{"compound": "perovskite-structured KNbO3", "system": "(001) film at +3% biaxial strain, space group Amm2, pseudocubic axes a ≤ b, single domain at 0 K and fixed strain", "method": "r²SCAN+rVV10 with PBEsol's Born charges and ε∞", "remark": "this method missed its lab check; the cell is polar, so this may be a frozen ferroelectric's response", "smallest eigenvalue of the static dielectric tensor": 12.8, "second-largest eigenvalue of the total (electronic + ionic) dielectric tensor": 19.5, "largest eigenvalue of the static dielectric tensor": 58.9}
{"compound": "transition state of the gas-phase abstraction Nb((CH3)3CN)(N(CH3)2)3 + H → Nb(CH3C(CH2)(CH3)N)(N(CH3)2)3 + H2", "system": "doublet path", "method": "ωB97X-D3(BJ)", "imaginary frequency magnitude [1/cm]": 1353, "Σq_Hirshfeld (atoms of reactant 1) [e]": 0.04, "spin density summed over the first reactant's atoms": 0.62}
{"compound": "H interstitial in amorphous In-Ga-O (In:Ga = 3:1)", "system": "charge -1, as a hydroxyl whose O is bonded to Ga at 1.90 Å, In at 2.09 Å, with the next O 2.16 Å from H", "method": "r2SCAN", "remark": "a learned potential made the glass; this method's wavenumbers just missed their lab check", "ω(O-H), harmonic stretch [1/cm]": 3617, "O–H distance [Å]": 0.972, "Bader atomic charge of H [e]": 0.61}
{"compound": "the reaction Al(CH3)3Cl* → Al(CH3)3* + Cl* on Al/Rh-terminated RhAl(110)", "method": "optB88-vdW//rev-vdW-DF2", "remark": "this method puts whole depositions too far uphill; a pose with a barely broken bond is lower", "energy of reaction with all species adsorbed separately [eV]": -0.49}
{"compound": "F atom loss from gaseous ZrH2F to form ZrH2", "method": "ωB97M-V//ωB97X-D3(BJ)", "remark": "not checked against measurements", "D_0 [eV]": 6.93}
{"compound": "H2O* on ScSi(010) (Sc/Si termination, cell with c < a < b)", "method": "detailed balance with unit sticking on optB88-vdW//rev-vdW-DF2", "remark": "the same calculation in rev-vdW-DF2 missed its lab check on binding energies", "log10 of the thermal desorption rate constant k_des in s⁻¹ at 200 °C": 6.3, "log10 of the thermal desorption rate constant k_des in s⁻¹ at 300 °C": 7.8, "log10 of the thermal desorption rate constant k_des in s⁻¹ at 400 °C": 8.8}
{"compound": "wurtzite GaN with Dy on 33.3% of the cation sites", "system": "stress-free, one quasi-random Ga32Dy16N48 cell", "method": "r²SCAN+rVV10", "effective coordination number of Ga": 3.9, "d_mean(Ga), bond length [Å]": 1.973, "effective coordination number of Dy": 4.0, "d_mean(Dy), bond length [Å]": 2.235, "effective coordination number of N": 3.6, "d_mean(N), bond length [Å]": 2.020}
{"compound": "O vacancy near the SiO2/Si0.75Ge0.25(110) interface, Si0.75Ge0.25 coherently strained to Si", "system": "0.6 Å into the amorphous SiO2 from interface 2, at a site bonded to 2 Si", "method": "HSE06", "remark": "one site in one model; one charge is only metastable; this method missed its lab check; includes rebonding", "mass-weighted atomic displacement on charge capture or emission, ΔQ (+1/0) [amu^½ Å]": 14.4}
{"compound": "Cu_4 cluster on Si(100)-(2×1) with H on both dimer atoms, one apiece", "system": "lowest heaped or upright form", "method": "r²SCAN+rVV10", "remark": "an atom lies within the surface", "minimum intra-cluster Cu-Cu bond length [Å]": 2.33, "shortest interatomic distance to H in the surface [Å]": 1.69, "net Bader charge of the cluster [e]": 0.00, "μ_spin(cluster), Hirshfeld [μB]": 0.0, "adhesion energy relative to the free cluster frozen in its supported geometry (positive = bound) [eV]": 4.85}
{"compound": "bixbyite In2O3", "space_group": "Ia-3, #206", "system": "nearest-neighbor H(i)–Al(In) pair, charge +1, C1 symmetry, local vibrational mode: the 3rd highest of 4, a bend or wag of H across its bond to O", "method": "HSE06 at r²SCAN's lattice", "harmonic wavenumber [1/cm]": 849}
{"compound": "SiGe (F-43m) with 6.25% of the Ge atoms replaced by Sb (1.5×10²¹ cm⁻³)", "system": "ordered alloy, periodic array of neutral dopants, at the undoped r2SCAN lattice, no spin-orbit coupling", "method": "HSE06 on r²SCAN geometries", "remark": "not checked against measurements", "E_F − E_C (rigid-band approximation, undoped host at the same electron concentration) [eV]": 0.370, "rigid-band density of states at the Fermi level of the undoped host at the same electron concentration [per eV per cm³]": 6.8e+21}
{"compound": "reaction Mo((CH3)3CN)2(N(CH3)2)2(g) + 24 N2O(g) → Mo(s) + 12 CO2(g) + 15 H2(g) + 26 N2(g)", "method": "ωB97M-V with measured sublimation enthalpies", "remark": "this method missed its lab check", "ΔH_rxn(298 K) [eV]": -69.16}
{"compound": "amorphous SrTiO3 with one added Li atom", "system": "charge +1, mean over cells", "method": "PBEsol on r²SCAN geometries", "remark": "not checked against measurements; a learned potential made the glass", "diffusion barrier for 10 Å of travel starting at the global-minimum site [eV]": 1.33}
{"compound": "amorphous InGaZnO4 of low density (4.75 g/cm³)", "system": "O atom (bonded to 1 In and 2 Ga; 3.21 Å from the defect) at interstitial H (charge +1; as a hydroxyl; nearest metals In at 2.5 Å, In at 2.6 Å, In at 2.7 Å, Zn at 2.9 Å and Ga at 3.2 Å)", "method": "HSE06 on r²SCAN geometries", "remark": "such values missed their lab check; a learned potential made the glass", "¹⁷O C_Q [MHz]": 5.42}
{"compound": "polar Pca2_1 Hf0.5Zr0.5O2(001) slab between the Ti faces of two TiN(111) electrodes shorted together", "system": "8 cation planes thick, ordered alloy, rock-salt TiN strained to fit the film, abrupt single-domain model, polarization counted from cubic fluorite, with 1/6 O added for each outermost cation at its top interface", "method": "spin-polarized r²SCAN+rVV10 on geometries relaxed without spin", "remark": "not checked against measurements", "energy asymmetry between the polar states, E(P_up) − E(P_down) [J m-2]": 0.01}
{"compound": "threefold-coordinated Si atom with one dangling bond and three N neighbours, near the interface between Si3N4 and the polar faces of Al0.25Ga0.75N", "system": "5.1 Å into the amorphous Si3N4 from interface 2, the N face, (000-1), of Al0.25Ga0.75N against Si3N4", "method": "HISS", "remark": "one site in one model; the same calculation in HSE06 missed its lab check", "effective correlation energy U_eff at charge state 0 [eV]": 1.56}